DFT results

Ca$_{2}$Nb$_{2}$O$_{7}$ [#2]; r2SCAN meta-GGA; average on-site force constant of Ca: 112 N/m; average on-site force constant of Nb: 702 N/m; average on-site force constant of O: 225 N/m
La(SeO$_{4}$)F [#12]; r2SCAN meta-GGA; average on-site force constant of La: 203 N/m; average on-site force constant of Se: 963 N/m; average on-site force constant of O: 261 N/m; average on-site force constant of F: 84 N/m
CaMg$_{2}$TeO$_{6}$ [#146]; r2SCAN meta-GGA; average on-site force constant of Ca: 166 N/m; average on-site force constant of Mg: 162 N/m; average on-site force constant of Te: 760 N/m; average on-site force constant of O: 226 N/m
NbOBr$_{2}$ [#5]; r²SCAN+rVV10; average on-site force constant of Nb: 332 N/m; average on-site force constant of O: 201 N/m; average on-site force constant of Br: 99 N/m
NiCrO$_{4}$·H$_{2}$O [#15]; r²SCAN+U; average on-site force constant of Ni: 197 N/m; average on-site force constant of Cr: 985 N/m; average on-site force constant of O: 332 N/m; average on-site force constant of H: 244 N/m
HgMnTe2 [R3m]; r²SCAN+rVV10; average on-site force constant of Hg: 15 N/m; average on-site force constant of Mn: 117 N/m; average on-site force constant of Te: 74 N/m
Cu$_{2}$HgSiTe$_{2}$Se$_{2}$ [#5]; r²SCAN+rVV10; average on-site force constant of Cu: 66 N/m; average on-site force constant of Hg: 64 N/m; average on-site force constant of Si: 191 N/m; average on-site force constant of Te: 135 N/m; average on-site force constant of Se: 134 N/m
schafarzikite-type ZnSb$_{2}$O$_{4}$; r2SCAN meta-GGA; average on-site force constant of Zn: 141 N/m; average on-site force constant of Sb: 330 N/m; average on-site force constant of O: 194 N/m
montebrasite (LiAl(PO$_{4}$)(OH)); r2SCAN meta-GGA; average on-site force constant of Li: 64 N/m; average on-site force constant of Al: 323 N/m; average on-site force constant of H: 274 N/m; average on-site force constant of P: 1060 N/m; average on-site force constant of O: 390 N/m
CuInCr4Se8 [F-43m]; r2SCAN meta-GGA; average on-site force constant of Cu: 50 N/m; average on-site force constant of In: 147 N/m; average on-site force constant of Cr: 166 N/m; average on-site force constant of Se: 135 N/m
Ba$_{2}$OBr$_{2}$ [#72]; r²SCAN+rVV10; average on-site force constant of Ba: 94 N/m; average on-site force constant of O: 102 N/m; average on-site force constant of Br: 35 N/m
SrMgNiF$_{6}$ [#163]; r²SCAN+U; average on-site force constant of Sr: 123 N/m; average on-site force constant of Mg: 205 N/m; average on-site force constant of Ni: 250 N/m; average on-site force constant of F: 110 N/m
ZnC$_{2}$O$_{4}$·2H$_{2}$O [#15]; r²SCAN+rVV10; average on-site force constant of Zn: 157 N/m; average on-site force constant of H: 265 N/m; average on-site force constant of C: 881 N/m; average on-site force constant of O: 482 N/m
Sm3CuSiS7 [P63]; r2SCAN meta-GGA; average on-site force constant of Sm: 120 N/m; average on-site force constant of Cu: 106 N/m; average on-site force constant of Si: 310 N/m; average on-site force constant of S: 140 N/m
CaAgAsO$_{4}$ [#63]; r2SCAN meta-GGA; average on-site force constant of Ag: 61 N/m; average on-site force constant of Ca: 126 N/m; average on-site force constant of As: 760 N/m; average on-site force constant of O: 241 N/m
Hg$_{2}$CdS$_{3}$ [#36]; r²SCAN+rVV10; average on-site force constant of Hg: 69 N/m; average on-site force constant of Cd: 96 N/m; average on-site force constant of S: 119 N/m
PtSnSe4 [P2/m]; r²SCAN+rVV10; average on-site force constant of Pt: 287 N/m; average on-site force constant of Sn: 161 N/m; average on-site force constant of Se: 132 N/m
BiAlS2 [C2/c]; r2SCAN meta-GGA; average on-site force constant of Bi: 49 N/m; average on-site force constant of Al: 139 N/m; average on-site force constant of S: 138 N/m
CrB-type NiB; r2SCAN meta-GGA; average on-site force constant of Ni: 178 N/m; average on-site force constant of B: 209 N/m
LaMg$_{2}$ZnP$_{3}$ [#194]; r2SCAN meta-GGA; average on-site force constant of La: 123 N/m; average on-site force constant of Mg: 86 N/m; average on-site force constant of Zn: 87 N/m; average on-site force constant of P: 127 N/m
BiMgVO$_{5}$ [#14]; r2SCAN meta-GGA; average on-site force constant of Bi: 215 N/m; average on-site force constant of Mg: 147 N/m; average on-site force constant of V: 795 N/m; average on-site force constant of O: 225 N/m
X1-La$_{2}$SiO$_{5}$; r2SCAN meta-GGA; average on-site force constant of La: 190 N/m; average on-site force constant of Si: 687 N/m; average on-site force constant of O: 228 N/m
K$_{2}$SnO$_{3}$ [#62]; r2SCAN meta-GGA; average on-site force constant of K: 44 N/m; average on-site force constant of Sn: 449 N/m; average on-site force constant of O: 171 N/m
AgFeO$_{2}$ [#15]; r²SCAN+U; average on-site force constant of Ag: 134 N/m; average on-site force constant of Fe: 212 N/m; average on-site force constant of O: 173 N/m